r2SCAN run on Ge₆Ho₄Rh₇ (Im-3m) finished: bulk modulus = 150 GPa
r²SCAN+U run on F₆PuTi (P-1) finished: me* at 15° from the (010) plane normal = 6.1 m₀, electron effective mass along an axis tilted 13 degrees from [10−1] = 9.8 m₀, electron effective mass along an axis tilted 16 degrees from [1−11] = 24 m₀
r2SCAN run on AgCuF₃ (P-1) finished: mean Bader effective charge QB of Ag = 0.81 e, mean Bader effective charge QB of Cu = 1.40 e, mean Bader effective charge QB of F = -0.74 e
r²SCAN+rVV10 run on Y2BiS (R-3m) finished: Im ε_inter at ħω = 0.5 eV = 2.2, Im ε_inter at ħω = 0.75 eV = 13, Im ε_inter at ħω = 1 eV = 12, Im ε_inter at ħω = 1.25 eV = 9.0, Im ε_inter at ħω = 1.5 eV = 14, Im ε_inter at ħω = 2 eV = 7.9